Compound	System	Functional	Remark	Fraction of holes in layer 1 from the bottom at p = 3×10¹³ cm⁻²	Fraction of holes in layer 2 from the bottom at p = 3×10¹³ cm⁻²	Fraction of holes in layer 3 from the bottom at p = 3×10¹³ cm⁻²	Fraction of holes in layer 1 from the bottom at p = 1×10¹³ cm⁻²	Fraction of holes in layer 2 from the bottom at p = 1×10¹³ cm⁻²	Fraction of holes in layer 3 from the bottom at p = 1×10¹³ cm⁻²
3-layer stack of InSe in AbbA CaaC AbbA stacking	planes listed from the bottom, A/B/C for anions, doped via symmetric top and back gates, Fermi-Dirac smearing of 300 K, atomic coordinates frozen	rev-vdW-DF2 with spin-orbit coupling	not checked against measurements	0.29	0.42	0.29	0.27	0.46	0.27